TiCo4Al3 in #139 | SevenNet-l3i5 (machine-learned potential) (remark: without LO-TO splitting) | top zone-centre optical mode: 330 cm⁻¹
Co3Bi in #139 | PBEsol (remark: without LO-TO splitting) | top zone-centre optical mode: 239 cm⁻¹
BaPdAgGa in #160 | SevenNet-0 (machine-learned potential) (remark: without LO-TO splitting) | top zone-centre optical mode: 155 cm⁻¹
MgCdY6In4 in #123 | MACE-MPA-0 (machine-learned potential) (remark: without LO-TO splitting) | top zone-centre optical mode: 215 cm⁻¹
Ta2CrZn in P4/mmm | HSE06 (remark: without LO-TO splitting) | top zone-centre optical mode: 263 cm⁻¹
ScMnFe2C in #123 | LDA (remark: doubtful; without LO-TO splitting) | top zone-centre optical mode: 701 cm⁻¹
Li2InGa4 in C2/m | PET-MAD-S 1.6 (machine-learned potential) (remark: doubtful: it relaxed to a cell whose proportions differ from the given one's by over 8%; without LO-TO splitting) | top zone-centre optical mode: 425 cm⁻¹
Fe2ZrGa2 in I4/mmm | PET-OMat-S (machine-learned potential) (remark: without LO-TO splitting) | top zone-centre optical mode: 272 cm⁻¹